DFT results

crystal  space group  case  functional  remark  result
NaNbO2  P-6m2  -  HSE06  -  computed minimum direct band gap 2.597 eV; hole conductivity effective mass (directional harmonic mean) 0.681 m0
ordered SnS₀.₂Se₀.₆Te₀.₂  I4mm, No. 107  +1% [001] uniaxial strain  HSE06  -  computed minimum direct band gap 0.267 eV; E_strained − E_unstrained 0.625 meV/atom; uniaxial stress (tension positive) 0.712 GPa
MgIn2SiN4  I-42m  -  BLYP  -  computed minimum direct band gap 1.284 eV
AgReO₄  I4₁cd, No. 110  -  PBE0  doubtful: the cell isn't fully relaxed  computed minimum direct band gap 5.114 eV; Voigt–Reuss–Hill shear modulus 5.45 GPa; Young's modulus (Voigt–Reuss–Hill average) 15.08 GPa; elastic stiffness c11 23.42 GPa; elastic stiffness c12 13.49 GPa; elastic stiffness c13 28.13 GPa
GaAsAl₄N₂P₄  Cm, No. 8  same cell size and shape as InGaAl₄N₂P₄  DD-RSH-CAM  -  computed minimum direct band gap 1.552 eV
MgY₂SiSe₆  R-3, No. 148  -  vdW-DF-cx  -  computed minimum direct band gap 0.722 eV
ordered BaTe₀.₇₅S₀.₂₅  Pm-3m, No. 221  -  r2SCAN  -  computed minimum direct band gap 2.079 eV
Sr₂TeCl₂  R-3m, No. 166  same cell size and shape as Sr₂TeBr₂  r²SCAN+D3(BJ)  -  computed minimum direct band gap 3.530 eV
WMo₂S₄Se₂  P3m1, No. 156  -  HSE06+D3(BJ)  -  computed minimum direct band gap 1.072 eV
Pb6SSeTe4  Cm  -  vdW-DF-C09  -  computed minimum direct band gap 0.704 eV
C₂I₄O₂Pt₂  C2/c, No. 15  -  HSE06+D3(BJ)  -  computed minimum direct band gap 2.641 eV; hole conductivity effective mass (directional harmonic mean) 1.744 m0
Sr₃Lu₂O₅Te  P4/mmm, No. 123  same cell size and shape as Sr₃Sc₂O₅Te  PBEsol  -  computed minimum direct band gap 2.144 eV